Relaxed structures from a DFT study of N on Ge's site next to Sn on Ge's site in Ge (Fd-3m); at the measured lattice

They can include metastable forms, forms that only their symmetry keeps from distorting, and reference structures, such as a clean host or a free molecule. Many lattices were held, and may come from another functional. Learned potentials proposed many of the starting structures, and made any amorphous part.

A supercell with the defect (62 Ge, 1 N and 1 Sn atoms, charge -1), relaxed in r2SCAN:
64
Lattice="-11.3141 0.0001 0 -0.0001 11.3155 0 0 0 -11.3156" pbc="T T T"
Sn -2.449 8.866 -10.887
Ge -4.713 6.602 -10.657
Ge -10.622 0.693 -10.631
Ge -4.991 0.722 -10.622
Ge -7.751 3.563 -10.644
Ge -2.163 3.571 -10.58
Ge -10.592 6.324 -10.622
Ge -7.744 9.153 -10.581
Ge -6.399 2.123 -9.207
Ge -0.722 2.123 -9.222
Ge -9.192 4.916 -9.207
Ge -3.613 4.967 -9.173
Ge -6.348 7.702 -9.174
Ge -0.749 7.654 -9.218
Ge -9.191 10.593 -9.222
Ge -3.661 10.567 -9.218
Ge -7.793 0.691 -7.781
Ge -2.144 0.668 -7.842
Ge -10.623 3.522 -7.781
Ge -4.97 3.507 -7.781
Ge -7.808 6.345 -7.781
Ge -10.647 9.171 -7.842
Ge -2.142 6.3 -7.741
Ge -5.015 9.173 -7.741
Ge -9.195 2.119 -6.369
Ge -3.54 2.109 -6.379
Ge -6.393 4.922 -6.378
Ge -9.206 7.776 -6.379
Ge -3.532 7.784 -6.364
Ge -0.702 10.614 -6.418
Ge -0.694 4.936 -6.332
Ge -6.379 10.621 -6.332
Ge -10.61 0.705 -4.96
Ge -4.975 6.34 -4.985
Ge -2.096 9.219 -4.984
Ge -4.96 0.734 -4.934
Ge -7.79 3.525 -4.926
Ge -2.136 3.55 -4.927
Ge -10.58 6.355 -4.934
Ge -7.765 9.179 -4.927
Ge -0.654 7.826 -3.581
Ge -3.489 10.662 -3.581
Ge -6.356 2.146 -3.497
Ge -0.705 2.142 -3.542
Ge -9.168 4.958 -3.497
Ge -3.565 5.005 -3.505
Ge -6.31 7.75 -3.505
Ge -9.173 10.611 -3.542
Ge -2.239 6.644 -2.154
Ge -4.671 9.077 -2.154
Ge -7.731 0.657 -2.108
Ge -2.092 0.723 -2.122
Ge -10.658 3.584 -2.108
Ge -4.959 3.58 -2.072
Ge -7.735 6.356 -2.072
Ge -10.591 9.224 -2.122
N -3.035 8.281 -1.556
Ge -9.189 2.126 -0.718
Ge -3.529 2.13 -0.704
Ge -0.826 5.05 -0.715
Ge -9.184 7.787 -0.704
Ge -6.265 10.49 -0.715
Ge -0.734 10.581 -0.705
Ge -6.253 5.061 -0.598

A supercell with the defect (62 Ge, 1 N and 1 Sn atoms, charge -1), relaxed in HSE06:
64
Lattice="-11.3141 0.0001 0 -0.0001 11.3155 0 0 0 -11.3156" pbc="T T T"
Sn -2.436 8.879 -10.892
Ge -4.715 6.599 -10.665
Ge -10.617 0.697 -10.63
Ge -4.993 0.718 -10.62
Ge -7.753 3.561 -10.638
Ge -2.166 3.565 -10.584
Ge -10.596 6.322 -10.62
Ge -7.75 9.15 -10.584
Ge -6.396 2.123 -9.203
Ge -0.718 2.126 -9.223
Ge -9.192 4.919 -9.203
Ge -3.617 4.963 -9.182
Ge -6.352 7.698 -9.182
Ge -0.753 7.657 -9.22
Ge -9.188 10.597 -9.223
Ge -3.658 10.563 -9.22
Ge -7.792 0.692 -7.778
Ge -2.142 0.668 -7.844
Ge -10.622 3.523 -7.778
Ge -4.967 3.508 -7.778
Ge -7.807 6.348 -7.778
Ge -10.646 9.174 -7.844
Ge -2.148 6.296 -7.748
Ge -5.019 9.168 -7.748
Ge -9.194 2.12 -6.366
Ge -3.534 2.112 -6.377
Ge -6.39 4.925 -6.377
Ge -9.203 7.781 -6.377
Ge -3.534 7.782 -6.37
Ge -0.702 10.614 -6.419
Ge -0.696 4.94 -6.336
Ge -6.375 10.619 -6.336
Ge -10.611 0.704 -4.958
Ge -4.972 6.343 -4.983
Ge -2.1 9.215 -4.987
Ge -4.957 0.731 -4.939
Ge -7.788 3.526 -4.926
Ge -2.134 3.554 -4.923
Ge -10.583 6.358 -4.939
Ge -7.76 9.182 -4.923
Ge -0.659 7.823 -3.582
Ge -3.492 10.656 -3.582
Ge -6.353 2.144 -3.5
Ge -0.705 2.141 -3.54
Ge -9.171 4.962 -3.5
Ge -3.563 5.012 -3.499
Ge -6.303 7.752 -3.499
Ge -9.173 10.61 -3.54
Ge -7.725 0.653 -2.109
Ge -2.096 0.72 -2.125
Ge -10.662 3.59 -2.108
Ge -4.96 3.579 -2.071
Ge -7.736 6.355 -2.071
Ge -2.248 6.657 -2.142
Ge -4.658 9.068 -2.142
Ge -10.595 9.219 -2.125
N -3.045 8.271 -1.529
Ge -9.187 2.128 -0.72
Ge -3.532 2.125 -0.707
Ge -0.835 5.056 -0.713
Ge -9.19 7.783 -0.707
Ge -6.259 10.481 -0.713
Ge -0.727 10.588 -0.709
Ge -6.257 5.058 -0.597

A supercell with the defect (62 Ge, 1 N and 1 Sn atoms, charge -1), relaxed in PBEsol:
64
Lattice="-11.3141 0.0001 0 -0.0001 11.3155 0 0 0 -11.3156" pbc="T T T"
Sn -2.517 8.798 -10.878
Ge -7.746 3.569 -10.665
Ge -4.682 6.633 -10.673
Ge -10.626 0.689 -10.628
Ge -4.996 0.719 -10.618
Ge -2.163 3.565 -10.578
Ge -10.595 6.319 -10.618
Ge -7.75 9.152 -10.578
Ge -6.401 2.132 -9.214
Ge -0.713 2.13 -9.218
Ge -9.183 4.914 -9.214
Ge -3.605 4.976 -9.179
Ge -6.339 7.71 -9.179
Ge -0.754 7.654 -9.218
Ge -9.185 10.602 -9.218
Ge -3.661 10.561 -9.218
Ge -2.137 0.662 -7.852
Ge -10.653 9.178 -7.852
Ge -7.785 0.701 -7.777
Ge -10.614 3.529 -7.777
Ge -4.969 3.515 -7.789
Ge -7.8 6.346 -7.789
Ge -2.136 6.296 -7.731
Ge -5.019 9.18 -7.731
Ge -9.193 2.122 -6.364
Ge -3.536 2.107 -6.397
Ge -6.389 4.926 -6.378
Ge -9.208 7.779 -6.397
Ge -3.531 7.784 -6.363
Ge -0.702 10.614 -6.419
Ge -0.682 4.938 -6.321
Ge -6.377 10.633 -6.321
Ge -10.61 0.704 -4.955
Ge -4.973 6.342 -4.982
Ge -2.097 9.219 -4.98
Ge -4.954 0.748 -4.929
Ge -7.786 3.529 -4.922
Ge -2.132 3.535 -4.938
Ge -10.567 6.361 -4.929
Ge -7.78 9.184 -4.938
Ge -0.644 7.833 -3.581
Ge -3.482 10.671 -3.581
Ge -0.712 2.131 -3.536
Ge -6.359 2.15 -3.487
Ge -9.165 4.955 -3.487
Ge -3.555 4.994 -3.518
Ge -6.321 7.76 -3.518
Ge -9.184 10.604 -3.536
Ge -2.236 6.636 -2.167
Ge -4.679 9.079 -2.167
Ge -7.73 0.645 -2.108
Ge -2.086 0.708 -2.1
Ge -10.669 3.585 -2.108
Ge -4.952 3.583 -2.069
Ge -7.732 6.363 -2.069
Ge -10.607 9.229 -2.1
N -3.032 8.283 -1.6
Ge -9.193 2.122 -0.728
Ge -3.531 2.123 -0.702
Ge -0.833 5.049 -0.714
Ge -9.191 7.785 -0.702
Ge -6.266 10.482 -0.714
Ge -0.77 10.546 -0.656
Ge -6.233 5.081 -0.603

A supercell with the defect (62 Ge, 1 N and 1 Sn atoms, charge -1), relaxed in RPBE:
64
Lattice="-11.3141 0.0001 0 -0.0001 11.3155 0 0 0 -11.3156" pbc="T T T"
Sn -2.546 8.769 -10.863
Ge -7.739 3.575 -10.666
Ge -4.671 6.644 -10.679
Ge -10.623 0.691 -10.634
Ge -4.996 0.718 -10.622
Ge -2.165 3.566 -10.578
Ge -10.596 6.319 -10.622
Ge -7.749 9.15 -10.578
Ge -6.403 2.129 -9.214
Ge -0.71 2.131 -9.221
Ge -9.186 4.911 -9.214
Ge -3.609 4.981 -9.182
Ge -6.334 7.707 -9.182
Ge -0.753 7.656 -9.216
Ge -9.184 10.606 -9.221
Ge -3.66 10.562 -9.216
Ge -2.133 0.662 -7.857
Ge -10.653 9.182 -7.857
Ge -7.787 0.699 -7.775
Ge -10.615 3.528 -7.775
Ge -4.971 3.516 -7.792
Ge -7.798 6.344 -7.792
Ge -2.134 6.294 -7.729
Ge -5.021 9.181 -7.729
Ge -9.194 2.121 -6.362
Ge -3.531 2.11 -6.404
Ge -6.391 4.924 -6.376
Ge -9.204 7.784 -6.404
Ge -3.529 7.786 -6.364
Ge -0.702 10.614 -6.418
Ge -0.681 4.936 -6.316
Ge -6.379 10.634 -6.316
Ge -10.611 0.703 -4.954
Ge -4.972 6.343 -4.986
Ge -2.097 9.219 -4.978
Ge -4.953 0.756 -4.935
Ge -7.787 3.527 -4.92
Ge -2.132 3.532 -4.935
Ge -10.559 6.362 -4.935
Ge -7.782 9.184 -4.935
Ge -0.639 7.829 -3.583
Ge -3.487 10.677 -3.583
Ge -6.359 2.15 -3.485
Ge -0.712 2.126 -3.531
Ge -9.165 4.956 -3.485
Ge -3.557 4.991 -3.52
Ge -6.324 7.758 -3.52
Ge -9.189 10.603 -3.531
Ge -2.235 6.626 -2.171
Ge -4.689 9.081 -2.171
Ge -7.728 0.643 -2.107
Ge -2.082 0.699 -2.092
Ge -10.672 3.587 -2.107
Ge -4.95 3.582 -2.069
Ge -7.733 6.365 -2.069
Ge -10.615 9.233 -2.092
N -3.019 8.297 -1.616
Ge -9.188 2.126 -0.731
Ge -3.528 2.122 -0.703
Ge -0.838 5.05 -0.716
Ge -9.193 7.787 -0.703
Ge -6.265 10.478 -0.716
Ge -6.224 5.091 -0.605
Ge -0.784 10.532 -0.629
